formula & symmetry & system & theory & remark & E_f [eV atom⁻¹] \\
\hline
PbMgSe2 & Cm, no. 8 & - & GAM & doubtful: it includes the strain energy of another functional's geometry & -0.49 \\
Li2MgBr4 & Cmmm, no. 65 & - & r²SCAN & - & -1.85 \\
Co4Pt5Zn & P4/mmm & - & PET-OMat-S (machine-learned potential) & - & -0.17 \\
CrNi3Al2 & Cmmm, no. 65 & - & SevenNet-0 (machine-learned potential) & - & -0.38 \\
Cd4Sn2SeTe5 & P3m1 & - & LDA & - & -0.29 \\
Pt2TaS6 & C2/m & - & SevenNet-l3i5 (machine-learned potential) & doubtful: it includes the strain energy of another functional's geometry & -0.57 \\
Ti2Ta3Si4 & P21/c & - & GAM & doubtful: it includes the strain energy of another functional's geometry & -0.91 \\
Cr2AuN & Pmmn, no. 59 & - & OFR2 & not the ground state; doubtful: it includes the strain energy of another functional's geometry & -0.21 \\
La3NbO7 & Cmcm, no. 63 & - & HSE06 & doubtful: it includes the strain energy of another functional's geometry & -3.42 \\
Pt3TiTeSe7 & Cm, no. 8 & - & PET-MAD-S 1.6 (machine-learned potential) & doubtful: it includes the strain energy of another functional's geometry & -0.60 \\
WMn2In & P4/mmm, no. 123 & - & LDA & - & 0.15 \\
Sc2AgMg & Cmcm & - & PET-OMat-S (machine-learned potential) & - & -0.16 \\
La4Zn2In & R-3m, no. 166 & - & r²SCAN & - & -0.31 \\
Ni3AuSn2 & P3m1 & - & mBEEF & doubtful: it includes the strain energy of another functional's geometry & -0.18 \\
Au5AgP & P4/mmm, no. 123 & - & revTPSS & doubtful: it includes the strain energy of another functional's geometry & 0.11 \\
SnMo3S2Se4Te2 & P3m1 & - & rev-vdW-DF2 & - & -0.55 \\
CoPdAuAgSn4 & Cm, no. 8 & - & GGA-PBEsol & - & -0.22 \\
Mg2Pb3S3Se2 & R-3m, no. 166 & - & GGA-PBEsol & - & -0.83 \\
Mg2Hg2SSe3 & R3m, no. 160 & - & WC & doubtful: it includes the strain energy of another functional's geometry & -0.81 \\
HgZr2Mo & P4/mmm, no. 123 & - & RPA@r2SCAN & - & -0.17 \\
YScCS & P63mc & - & HSE06 & - & -1.47 \\
NbRh2Cu3Al2 & P3m1 & - & HSE06 & doubtful: it includes the strain energy of another functional's geometry & -0.36 \\
MgHg2Zn3Te6 & Pmm2, no. 25 & - & SCAN+rVV10 & doubtful: it includes the strain energy of another functional's geometry & -0.41 \\
CdZn3Te4 & I-42m & - & rVV10 & doubtful: it includes the strain energy of another functional's geometry & -0.39 \\
MgTiF6 & P-31c, no. 163 & - & r²SCAN & - & -3.77 \\
Ge2TiSiO8 & Pmmm, no. 47 & - & TPSS & doubtful: it includes the strain energy of another functional's geometry & -2.29 \\
Pt3SSe5 & Cm & - & r2SCAN+rVV10 & - & -0.45 \\
Hg4Zn3Te7 & R3m, no. 160 & R3m-ordered, unlike-pair fraction 14% & PET-OMAD-S (machine-learned potential) & - & -0.23 \\
RaSr2Pb6As6 & P-31m & - & HSE06 & doubtful: it includes the strain energy of another functional's geometry & -0.45 \\
Cu3AgO4 & P2, no. 3 & - & HSE06 & doubtful: it includes the strain energy of another functional's geometry & -0.24 \\
Ti2Ge & I4/mcm & - & r2SCAN+SOC & doubtful: it includes the strain energy of another functional's geometry & -0.62 \\
WTiSe4 & Cmmm, no. 65 & - & HSE06 & doubtful: it includes the strain energy of another functional's geometry & -0.54 \\